Relaxed structures from a DFT study of S on P's site at the P core of the 30° Shockley partial in InP (F-43m)

They can include metastable forms and reference structures, such as a clean host or a free molecule. Learned potentials proposed many of the starting structures, and made any amorphous part.

The defect in the dipole's cell (In288P287S, charge -1), relaxed in r2SCAN:
576
Lattice="22.3452 -20.4671 0.9988 21.172 20.4671 -0.9253 0 0 16.707" pbc="T T T"
P 13.01 9.789 -0.405
In 27.555 7.23 -0.255
P 27.523 9.787 -0.254
In 15.438 10.631 -0.274
In 29.917 10.672 -0.341
P 17.896 6.383 -0.229
P 25.149 6.377 -0.195
In 20.314 7.225 -0.192
P 20.29 9.782 -0.205
In 22.704 10.633 -0.2
P 15.469 13.192 -0.247
P 22.711 13.189 -0.158
In 17.894 14.042 -0.168
In 25.12 14.049 -0.193
In 25.22 3.821 -0.136
P 17.966 16.599 -0.072
P 25.158 16.602 -0.107
In 15.736 0.425 0.007
In 22.938 0.414 0.02
In 20.391 17.467 -0.047
P 13.358 -0.441 0.103
In 27.998 -2.982 0.233
In 13.495 -2.992 0.26
P 30.531 -7.234 0.391
P 32.976 -3.744 0.368
In 11.156 -6.431 0.461
In 32.95 -6.325 0.484
P 11.137 -3.896 0.483
P 8.744 -7.254 0.625
In 6.384 -2.977 0.774
In 35.416 -2.929 0.852
P 6.504 -0.431 0.966
In 4.144 0.439 0.981
P 42.952 -0.442 1.118
In 40.563 0.424 1.178
P 35.617 -0.397 1.284
P 4.426 2.988 1.253
In 6.891 3.78 1.333
P 6.936 6.355 1.429
In 35.927 3.887 1.521
P 35.972 6.438 1.558
In 9.367 7.194 1.617
P 11.887 2.916 1.747
P 33.522 3.128 1.69
In 31.149 7.299 1.702
P 31.131 9.845 1.73
In 11.797 10.669 1.664
P 9.79 -0.568 1.774
In 14.288 3.815 1.849
P 14.246 6.379 1.765
P 28.766 6.391 1.827
In 16.668 7.225 1.85
P 16.658 9.785 1.824
In 26.314 10.63 1.842
P 19.179 2.974 1.949
In 28.828 3.83 1.888
P 21.526 6.373 1.903
In 23.937 7.222 1.893
P 23.906 9.778 1.886
In 19.078 10.633 1.882
P 19.098 13.192 1.923
P 26.308 13.183 1.883
In 21.514 14.048 1.939
P 31.264 -0.455 1.977
P 26.43 2.97 1.956
In 21.592 3.817 1.966
P 21.576 16.605 2.035
In 23.992 17.475 2.005
P 16.901 -0.424 2.141
P 24.176 -0.444 2.103
In 19.309 0.421 2.109
In 26.576 0.415 2.068
In 12.051 0.37 2.176
P 19.531 -17.483 2.303
In 21.94 -16.622 2.259
P 22.01 -14.063 2.34
In 24.427 -13.214 2.349
P 19.585 -7.238 2.349
In 21.997 -6.394 2.335
P 21.93 -3.839 2.255
In 17.073 -2.976 2.279
In 24.342 -2.995 2.265
In 33.507 0.661 2.334
In 17.203 -13.192 2.398
P 24.449 -10.654 2.374
P 17.205 -10.638 2.422
In 19.612 -9.793 2.374
In 26.873 -9.816 2.42
P 26.861 -7.255 2.384
In 14.739 -6.379 2.43
P 14.675 -3.824 2.374
P 29.234 -3.842 2.354
In 31.653 -2.953 2.393
In 12.366 -9.778 2.549
In 29.281 -6.4 2.459
P 31.731 -10.693 2.562
P 12.335 -7.223 2.571
P 34.165 -7.221 2.6
In 9.911 -2.937 2.559
In 7.536 -6.426 2.73
In 36.6 -6.4 2.829
P 7.554 -3.89 2.819
P 36.659 -3.841 2.922
In 39.107 -3.01 3.023
P 3.001 -0.432 3.094
In 7.892 0.406 3.059
P 39.366 -0.461 3.246
In 0.608 0.431 3.161
In 36.977 0.372 3.355
P 8.113 2.951 3.453
P 37.1 2.956 3.572
P 10.586 6.317 3.736
In 34.772 7.282 3.656
In 10.572 3.73 3.758
In 32.381 3.99 3.805
P 32.345 6.519 3.794
In 13.002 7.213 3.833
P 13.009 9.788 3.773
In 29.927 10.66 3.836
In 27.557 7.237 3.918
P 27.526 9.792 3.921
In 15.434 10.637 3.902
P 15.459 13.201 3.93
P 15.528 2.968 3.969
P 30.037 2.968 3.962
In 17.949 3.815 4.025
In 25.217 3.82 4.035
P 17.89 6.374 3.95
P 25.153 6.377 3.978
In 20.308 7.22 3.986
P 20.288 9.779 3.971
In 22.703 10.632 3.977
P 22.714 13.19 4.019
In 17.885 14.042 4.013
In 25.124 14.05 3.985
In 30.124 0.388 4.104
P 22.815 2.967 4.059
P 17.949 16.6 4.117
P 25.174 16.609 4.079
In 20.372 17.467 4.132
P 27.735 -0.454 4.192
P 20.567 -0.438 4.182
In 15.65 0.418 4.22
In 22.964 0.414 4.176
P 23.139 -17.476 4.343
In 25.566 -16.621 4.345
In 20.711 -2.989 4.332
P 13.229 -0.431 4.347
In 18.319 -16.631 4.399
P 25.637 -14.061 4.439
In 20.801 -13.212 4.433
P 23.212 -7.247 4.43
In 18.373 -6.392 4.436
P 25.567 -3.851 4.372
P 18.309 -3.838 4.355
In 27.985 -2.997 4.416
P 18.393 -14.067 4.472
In 28.067 -13.226 4.504
P 20.817 -10.652 4.459
P 28.097 -10.659 4.52
In 15.998 -9.792 4.515
In 23.232 -9.804 4.458
P 15.969 -7.241 4.496
In 25.632 -6.408 4.46
P 32.99 -3.731 4.542
In 13.46 -2.976 4.466
P 13.595 -10.64 4.601
In 30.523 -9.802 4.63
P 30.535 -7.227 4.568
In 11.115 -6.353 4.665
In 32.954 -6.315 4.659
P 11.054 -3.781 4.694
P 8.735 -7.26 4.806
In 6.417 -3.006 4.937
In 35.456 -2.971 5.022
P 6.65 -0.447 5.126
In 33.591 0.655 5.131
In 4.245 0.435 5.179
P 42.893 -0.44 5.295
In 40.501 0.426 5.374
P 4.433 2.991 5.436
P 35.835 -0.472 5.486
In 6.872 3.835 5.512
P 6.929 6.394 5.611
In 35.953 3.895 5.674
P 35.979 6.443 5.729
In 9.366 7.207 5.793
In 11.797 10.674 5.84
P 11.835 2.882 5.928
P 33.564 3.105 5.862
P 14.23 6.356 5.944
In 31.141 7.297 5.903
P 31.13 9.838 5.915
In 14.266 3.787 6.029
In 28.816 3.83 6.029
P 28.759 6.389 6
In 16.656 7.212 6.025
P 16.65 9.775 5.998
In 26.314 10.623 6.019
P 19.195 2.974 6.122
P 26.42 2.968 6.128
In 21.605 3.82 6.141
P 21.53 6.375 6.078
In 23.941 7.221 6.067
P 23.905 9.776 6.062
In 19.072 10.624 6.057
P 19.095 13.183 6.096
P 26.301 13.175 6.065
In 21.51 14.043 6.113
P 31.468 -0.383 6.181
P 21.568 16.601 6.205
In 23.978 17.477 6.177
P 16.978 -0.439 6.258
P 24.15 -0.449 6.286
In 19.367 0.422 6.255
In 26.539 0.413 6.264
In 21.928 -16.619 6.435
P 21.927 -3.842 6.432
In 17.102 -2.991 6.438
In 24.339 -2.999 6.444
P 19.516 -17.481 6.479
P 22.005 -14.06 6.516
In 24.423 -13.206 6.525
P 19.584 -7.239 6.526
In 21.995 -6.396 6.513
P 14.715 -3.864 6.511
P 29.26 -3.818 6.528
In 12.096 0.385 6.534
In 17.209 -13.19 6.571
P 17.205 -10.637 6.598
P 24.45 -10.646 6.55
In 19.614 -9.794 6.55
In 26.875 -9.807 6.6
P 26.869 -7.244 6.561
In 14.76 -6.415 6.591
In 29.292 -6.382 6.636
In 31.682 -2.908 6.569
P 31.731 -10.683 6.74
In 12.379 -9.829 6.696
P 12.365 -7.286 6.684
P 34.163 -7.218 6.777
In 7.532 -6.449 6.915
In 9.93 -3.102 6.914
In 36.597 -6.402 7.018
P 7.529 -3.906 7.022
P 36.646 -3.845 7.129
In 39.086 -2.993 7.21
P 2.979 -0.428 7.231
In 0.592 0.436 7.303
In 7.662 0.438 7.312
P 39.307 -0.44 7.461
In 36.917 0.455 7.605
P 8.086 2.962 7.617
P 9.928 -0.633 7.763
P 37.098 3.011 7.761
In 34.767 7.266 7.834
P 10.576 6.318 7.911
P 13.007 9.787 7.948
In 10.562 3.734 7.95
In 32.364 3.9 7.955
P 32.354 6.453 7.962
In 12.996 7.212 8.01
In 29.914 10.644 8.017
P 15.559 2.972 8.135
P 29.998 2.998 8.129
P 17.898 6.386 8.124
In 27.553 7.22 8.099
P 20.288 9.782 8.148
P 27.518 9.775 8.1
In 15.435 10.628 8.079
P 15.466 13.19 8.107
In 30.174 0.45 8.21
P 22.819 2.966 8.24
In 17.971 3.832 8.193
In 25.223 3.819 8.216
P 25.147 6.373 8.158
In 20.316 7.226 8.161
In 22.701 10.629 8.154
P 22.703 13.185 8.197
In 17.89 14.04 8.186
In 25.11 14.038 8.164
P 27.78 -0.438 8.34
P 17.958 16.598 8.282
P 25.132 16.592 8.255
In 20.38 17.468 8.308
P 20.558 -0.436 8.371
In 15.861 0.435 8.36
In 22.955 0.413 8.366
P 23.131 -17.474 8.516
In 25.556 -16.614 8.521
P 18.31 -3.841 8.535
P 25.576 -3.843 8.548
In 20.712 -2.988 8.51
P 13.527 -0.491 8.455
In 18.33 -16.618 8.584
P 25.631 -14.056 8.614
In 20.803 -13.206 8.612
P 20.819 -10.647 8.638
In 23.234 -9.8 8.637
P 23.216 -7.242 8.608
In 18.372 -6.396 8.614
In 25.636 -6.401 8.637
In 13.553 -3.046 8.623
In 27.996 -2.983 8.586
P 18.394 -14.057 8.653
In 28.061 -13.221 8.695
P 28.093 -10.655 8.703
In 15.992 -9.805 8.695
P 15.968 -7.251 8.678
P 30.53 -7.228 8.746
P 32.976 -3.741 8.722
P 13.586 -10.65 8.784
In 30.52 -9.802 8.809
In 11.182 -6.573 8.822
In 32.95 -6.321 8.837
P 11.232 -4.06 8.836
P 8.742 -7.284 8.983
In 6.354 -3.006 9.12
In 35.417 -2.926 9.205
P 6.398 -0.449 9.314
In 4.063 0.463 9.379
P 42.936 -0.441 9.468
In 40.55 0.426 9.529
P 35.619 -0.394 9.635
P 4.408 3.001 9.619
In 6.868 3.814 9.703
P 6.925 6.377 9.796
In 35.927 3.886 9.875
P 35.97 6.437 9.915
P 9.981 -0.647 10.012
P 33.521 3.127 10.045
In 9.362 7.2 9.976
In 11.796 10.671 10.018
P 11.9 2.916 10.073
P 14.249 6.38 10.115
In 31.147 7.284 10.058
P 31.134 9.828 10.087
In 14.31 3.82 10.194
In 28.827 3.824 10.242
P 28.763 6.384 10.182
In 16.672 7.227 10.203
In 23.942 7.226 10.246
P 16.657 9.785 10.178
P 23.91 9.781 10.238
In 19.077 10.632 10.236
In 26.318 10.631 10.195
P 26.315 13.185 10.235
P 31.262 -0.455 10.332
P 19.195 2.977 10.299
P 26.428 2.967 10.31
In 21.605 3.824 10.317
P 21.532 6.379 10.255
P 19.093 13.19 10.277
In 21.508 14.044 10.295
In 26.575 0.413 10.424
P 21.56 16.601 10.39
In 23.971 17.471 10.366
P 16.995 -0.436 10.486
P 24.175 -0.444 10.461
In 12.261 0.398 10.46
In 19.379 0.427 10.462
In 21.932 -16.617 10.616
P 21.93 -3.838 10.61
In 17.122 -2.989 10.628
In 24.344 -2.995 10.62
P 19.524 -17.481 10.658
P 22.005 -14.059 10.695
In 24.422 -13.21 10.707
P 24.446 -10.651 10.73
In 19.611 -9.794 10.728
P 26.858 -7.252 10.742
P 19.585 -7.238 10.706
In 21.997 -6.394 10.69
P 14.739 -3.87 10.72
P 29.232 -3.841 10.709
In 31.651 -2.952 10.747
In 33.507 0.66 10.688
In 17.201 -13.194 10.753
P 17.203 -10.639 10.779
In 26.869 -9.813 10.784
In 14.769 -6.422 10.779
In 29.279 -6.398 10.815
In 9.982 -3.115 10.83
P 31.729 -10.689 10.918
In 12.387 -9.851 10.903
P 12.384 -7.313 10.921
P 34.163 -7.22 10.954
In 7.544 -6.425 11.083
In 36.598 -6.4 11.183
P 7.569 -3.877 11.159
P 36.656 -3.841 11.276
In 7.83 0.381 11.277
In 39.103 -3.009 11.378
P 2.94 -0.437 11.467
In 0.563 0.437 11.524
P 39.362 -0.46 11.601
In 36.974 0.373 11.71
P 8.15 2.905 11.766
P 37.096 2.958 11.929
In 34.776 7.273 12.023
In 10.604 3.715 12.108
P 10.589 6.304 12.082
P 13.009 9.786 12.125
In 32.38 3.988 12.161
P 32.346 6.516 12.152
In 13.004 7.211 12.185
In 29.927 10.66 12.188
P 15.549 2.973 12.315
P 30.036 2.967 12.318
P 17.898 6.381 12.302
P 25.154 6.379 12.333
In 20.316 7.226 12.339
In 27.558 7.238 12.272
P 20.293 9.783 12.325
P 27.527 9.792 12.275
In 15.433 10.636 12.256
In 22.707 10.636 12.331
P 15.457 13.2 12.284
In 25.129 14.054 12.337
P 22.817 2.97 12.416
In 17.966 3.824 12.373
In 25.219 3.822 12.391
P 22.719 13.193 12.372
In 17.883 14.042 12.368
P 25.184 16.61 12.421
P 27.732 -0.453 12.55
In 15.748 0.426 12.535
In 22.972 0.417 12.541
In 30.122 0.387 12.46
P 17.944 16.599 12.473
In 20.366 17.465 12.491
P 13.36 -0.461 12.602
P 20.577 -0.435 12.561
P 23.129 -17.473 12.701
In 25.556 -16.615 12.715
P 18.319 -3.838 12.726
P 25.565 -3.849 12.73
In 20.72 -2.987 12.694
In 18.315 -16.628 12.756
P 18.389 -14.065 12.83
P 25.631 -14.056 12.798
In 20.797 -13.209 12.79
P 20.813 -10.649 12.817
In 23.229 -9.802 12.815
P 23.209 -7.244 12.788
In 18.378 -6.392 12.797
In 25.629 -6.405 12.818
In 13.512 -3.014 12.786
In 27.984 -2.996 12.772
In 28.066 -13.233 12.883
P 28.096 -10.664 12.882
In 16.001 -9.797 12.878
P 15.976 -7.246 12.868
P 30.534 -7.229 12.922
P 32.988 -3.732 12.897
P 13.601 -10.651 12.983
In 30.521 -9.804 12.988
In 11.153 -6.433 12.983
In 32.953 -6.316 13.013
P 11.13 -3.879 12.963
P 8.745 -7.259 13.156
In 6.417 -2.967 13.276
In 35.455 -2.972 13.377
P 6.646 -0.419 13.436
In 4.242 0.426 13.512
In 33.591 0.653 13.486
P 42.876 -0.442 13.663
In 40.489 0.427 13.735
P 35.835 -0.473 13.842
P 4.445 2.981 13.785
In 6.911 3.756 13.867
In 35.952 3.896 14.035
P 6.944 6.336 13.964
P 35.979 6.444 14.098
In 9.37 7.189 14.146
P 33.564 3.104 14.219
In 11.795 10.668 14.194
P 11.872 2.904 14.27
P 14.241 6.369 14.294
In 31.142 7.305 14.258
P 31.131 9.847 14.27
In 14.292 3.805 14.378
In 28.816 3.834 14.385
P 21.533 6.378 14.433
P 28.76 6.394 14.356
In 16.665 7.221 14.378
In 23.944 7.227 14.422
P 16.655 9.782 14.351
P 23.913 9.783 14.415
In 19.077 10.628 14.411
In 26.321 10.636 14.373
P 19.099 13.186 14.449
P 26.317 13.191 14.414
S 9.899 -0.638 14.48
P 31.468 -0.384 14.535
P 19.192 2.977 14.479
P 26.42 2.97 14.484
In 21.603 3.822 14.496
In 21.515 14.045 14.466
In 23.991 17.476 14.524
P 16.955 -0.429 14.641
In 19.351 0.426 14.627
In 26.538 0.416 14.624
P 21.578 16.602 14.556
P 24.149 -0.446 14.653
In 12.179 0.392 14.7
P 19.511 -17.481 14.834
In 21.923 -16.617 14.794
P 21.925 -3.839 14.798
In 17.097 -2.981 14.799
In 24.337 -2.997 14.803
P 22.002 -14.058 14.872
In 17.208 -13.187 14.931
In 24.419 -13.205 14.884
P 24.449 -10.645 14.905
In 19.612 -9.791 14.91
P 19.582 -7.236 14.891
P 26.869 -7.244 14.916
In 21.994 -6.394 14.872
P 14.706 -3.845 14.884
P 29.26 -3.819 14.882
In 31.681 -2.909 14.923
P 17.204 -10.633 14.964
In 26.874 -9.807 14.958
In 14.755 -6.399 14.952
In 29.292 -6.383 14.99
P 31.731 -10.698 15.091
In 12.376 -9.808 15.068
P 12.358 -7.261 15.066
P 34.161 -7.223 15.13
In 9.959 -3.088 15.107
In 7.545 -6.411 15.262
In 36.595 -6.405 15.373
P 7.55 -3.86 15.354
P 36.646 -3.847 15.484
In 39.085 -2.995 15.567
P 2.986 -0.431 15.572
In 7.864 0.35 15.664
In 0.602 0.435 15.656
P 39.306 -0.443 15.824
In 36.916 0.452 15.963
P 8.159 2.899 15.974
P 37.099 3.008 16.118
In 34.763 7.286 16.197
In 10.605 3.726 16.318
In 32.365 3.907 16.309
P 10.589 6.313 16.261
P 32.354 6.46 16.317
In 13.004 7.214 16.364
P 15.544 2.975 16.495
P 30 3.001 16.483
In 17.958 3.827 16.549
In 30.177 0.453 16.564
P 22.814 2.968 16.596
P 20.535 -0.433 16.742
P 27.784 -0.436 16.695
P 23.141 -17.474 16.865
In 18.33 -16.619 16.941
In 25.57 -16.621 16.871
P 18.291 -3.83 16.904
P 25.579 -3.842 16.903
In 20.698 -2.985 16.871
P 18.395 -14.059 17.008
P 25.637 -14.061 16.964
In 20.803 -13.207 16.969
In 28.073 -13.242 17.038
P 20.821 -10.647 16.993
In 23.235 -9.8 16.992
P 15.954 -7.231 17.046
P 23.218 -7.242 16.963
In 18.361 -6.385 16.975
In 25.637 -6.4 16.991
P 28.098 -10.672 17.05
In 15.986 -9.786 17.056
P 13.578 -10.626 17.156
In 30.522 -9.81 17.16
